DFT results

With r2SCAN-D4//ωB97X-D3(BJ), we obtain for the gas-phase dissociative ionization e⁻ + Co(CO)(NO)(py) → Co(CO)(py) + NO⁺ + 2 e⁻ (py: pyridine) (remark: not checked against measurements) a thermodynamic threshold (T = 0 K) of 11.83 eV. Calculations on an ordered monolayer of the phosphonic acid C6H2F5O3P (R-PO(OH)2 → RPO3H* + H*, R = pentafluorophenyl, H* on a surface anion) on clean AlN(10-10) surface (packing density 3.24 molecules/nm², 2 per supercell) with optB88-vdW on rev-vdW-DF2 geometries (remark: this kind of calculation missed its lab check; such changes were mostly too negative; protons moved, so the layer isn't quite the equation's product) yield a coating-induced vacuum level shift without band bending of 2.32 eV. With ωB97M-V//ωB97X-D3(BJ), we obtain for the gas-phase ligand exchange NiCp(NO) + AlCl3 → NiCl(NO) + AlCpCl2 (remark: not checked against measurements; spin-contaminated; one step's saddle wasn't found in DFT) a TS enthalpy at 298 K relative to separated reactants (singlet pathway, step 1 of 2) of -32.1 kJ mol⁻¹. Calculations on the reaction Si2H6* → 2 SiH3* on Si-terminated PtSi(011) (axes b < a < c) precovered with 3.8 CH2CHCH2 per nm² (1.58 nm² of surface per periodic cell) with r2SCAN+rVV10//rev-vdW-DF2 (remark: not checked against measurements) yield a reaction energy with each species adsorbed separately of -0.76 eV. Calculations on a surface Zn atom (bonded to 4 O; 2.6 Å below the adsorbate-free surface's top heavy atom) beside the adsorbed product of the step O-H* + O-AlCl2* → (O)2AlCl* + HCl (earlier: AlCl3 monomer binds at O-H and loses Cl as HCl) on amorphous InGaZnO4 bearing 6.9 OH groups per square nanometer (coverage 0.86 × 10¹⁴ cm⁻²) with HSE06 ΔSCF on r2SCAN+rVV10 geometries (remark: its lab check passed, but had no case like this; one small patch, and a learned potential made the glass; the surface is metastable, as it has a lower form; its calibration, in a metal, may not carry over; the product may have lower forms) yield a Zn 2p3/2 binding energy (referenced to the vacuum level of the adsorbate-free surface, calibrated to one measured line) of 1025.93 eV. Calculations on a C atom (in CH3AlCl; bonded to 3 H and Al) of reacted AlMe2Cl (split into CH3AlCl (on Si) and CH3 (on Si)) on bare Si(111), with adatoms and rest atoms (2×2) (coverage 0.65 per nm²) with r2SCAN on r2SCAN+rVV10 geometries (remark: the real surface's full reconstruction is left out; other products may be lower) yield a ground-state Bader charge of C of -0.80 e, a Bader charge of C with the core hole (hole charge included) of -1.36 e and a core-hole-induced increase in the adsorbate's Bader electron count (overestimates CT) of 0.38. Calculations on F migration by the interstitial mechanism in W2C in P-31m with PBEsol on rescaled r2SCAN geometries (remark: not checked against measurements; reaching this path from the most stable site may cost more) yield a classical (001) in-plane migration barrier (no ZPE) of 1.04 eV and a diffusion barrier in the (001) plane with r2SCAN zero-point correction of 1.04 eV. With r2SCAN, we obtain for Ni on Y's site in cubic Y2O3 in Ia-3 (on the Y site with 6 O neighbours at a mean 2.28 Å, net spin 0 μB at charge +1 and 1 μB at charge 0) (remark: a lower electronic state was found; the host also self-traps holes; such energies were too low in their lab check) a vertical valence-band-to-defect transition energy, initial charge +1 of 2.15 eV. Calculations on the 12 non-hydroxyl O atoms (those within 4 Å of the defect) at interstitial H (charge -1; as a hydroxyl; nearest metals In at 2.6 Å, In at 2.7 Å, In at 2.7 Å, In at 2.9 Å and In at 3.5 Å) in amorphous In2O3 with r2SCAN (remark: not checked against measurements; a learned potential made the glass; it may ionize in a larger cell; metals trap two of the electrons, and in HSE06 such forms are almost never as stable as charge +1; includes a lasting rearrangement of the glass; without the cell's charged background, about 0.2 eV higher per unit of positive charge) yield a mean initial-state ΔE_B(O 1s) relative to the same atoms with no defect of -0.14 eV. With HSE06 ΔSCF on r2SCAN+rVV10 geometries, we obtain for a C atom (in a molecule with no bond to the surface; bonded to H, 2 C and Hf; one of 8 alike) of intact adsorbed Hf(MeCp)2Me(OMe) on hydroxylated α-Al2O3(0001), with 15.3 bridging OH per nm² (coverage 0.73 per nm²) (remark: its lab check passed, but had no case like this) a C 1s binding energy (referenced to the vacuum level of the adsorbate-free surface, calibrated to one measured line) of 289.11 eV. With LDA, we obtain for a (110)-oriented BaTiO3/BaZrO3 perovskite superlattice (2 and 2 cation planes in turn, stress-free, space group Pma2, pseudocubic axes a ≤ b, single domain at 0 K and fixed strain) (remark: the same calculation in r2SCAN+rVV10 missed its lab check; the cell is polar, so this may be a frozen ferroelectric's response) a smallest eigenvalue of the static dielectric tensor of 31.7, an intermediate principal value of the static permittivity tensor of 75.4 and a maximum static dielectric eigenvalue ε_max of 87.5. With B3LYP-D4/C-PCM with no outer waters, we obtain for aqueous-phase [Ce(O2)(H2O)7]2+ (distorted tricapped trigonal prismatic, singlet, ligand bound by 2 O; ligand, in any protonation state: peroxide) a maximum harmonic frequency ω_max of 3835 cm^-1.